Simulation summary

Crystal, Space group, Case, Theory, Remark, Base-10 logarithm of the number of vacancies per host atom needed to bind half of the hydrogen atoms at 100 °C, Base-10 logarithm of the number of vacancies per host atom needed to bind half of the hydrogen atoms at 400 °C, Base-10 logarithm of the number of vacancies per host atom needed to bind half of the hydrogen atoms at 800 °C
Ta₄N₃ (tantalum nitride), I4/mmm, "H bound to the N vacancy, energetically most favorable N site", RPBE on rescaled r2SCAN geometries, not checked against measurements; a site further from the vacancy may bind it more, 0.6, 0.1, -0.1
Nb₄N₃ (niobium nitride), I4/mmm, "H bound to the Nb vacancy, energetically most favorable Nb site", r2SCAN+rVV10 on rescaled r2SCAN geometries, not checked against measurements, -3.8, -2.5, -1.9
NiSi₂ (nickel disilicide), Fm3̄m, H bound to the Si vacancy, r2SCAN, not checked against measurements, -17.5, -10.1, -6.4